Calculated properties

Task: estimate the PBEsol result for Al2BiLaO6 [I-42m, No. 121].
Answer: hole effective mass mh* harmonically averaged over directions 1.207 m_0

Task: estimate the LAK result for TiAl [P-6m2].
Answer: formation energy from the elements -0.28 eV atom⁻¹
When TiAl (P4/mmm) is measured, the formation enthalpy is -75 kJ/mol, or -0.39 eV/atom.